First-principles data

5-layer stack of WSe2 in AbA BcB CaC AcA CaC stacking, stacking order: bottom → top, anions: uppercase / HSE06-D3(BJ) on r2SCAN+rVV10 geometries (remark: not checked against measurements) / electrostatic potential step (vacuum above minus below) -91.0 mV / out-of-plane 2D polarization (positive upward) -0.806 pC/m
surface reaction Ti(CH3)2(a) → Ti(CH2)(CH3)(a) + H(a) on the Si termination of TiSi(210) (unit cell axes b < c < a) / optB88-vdW//rev-vdW-DF2 (remark: this method puts whole depositions too far uphill) / reaction energy (each species adsorbed separately) 0.42 eV
GaN, oxygen–tin complex (O_N–Sn_Ga), charge 0, atom: Ga with 1 O at 1.91 Å and 3 N at 1.94 to 1.95 Å, 1.9 Å from the defect / r2SCAN ΔSCF (remark: such values missed their lab check, which had only other elements) / core-level Ga 2p binding-energy shift (relative to the perfect crystal) 0.18 eV / initial-state part of the Ga 2p shift (relative to the perfect crystal) 0.19 eV / final-state (screening) part of the Ga 2p shift (relative to the perfect crystal) -0.01 eV
hexagonal LaPd2Ga3 [P6/mmm, No. 191], relaxed using the r2SCAN functional / r2SCAN + Boltzmann transport with a constant relaxation time (remark: this method missed its lab check on Hall coefficients for a constant mean free path) / ordinary weak-field Hall coefficient at 295 K (negative if electron-like) (field along a) 1.05 ×10⁻¹⁰ m³/C / ordinary weak-field Hall coefficient at 295 K (negative if electron-like) (field along c) 0.644 ×10⁻¹⁰ m³/C / ordinary weak-field Hall coefficient at 295 K (negative if electron-like) (averaged over directions) 0.914 ×10⁻¹⁰ m³/C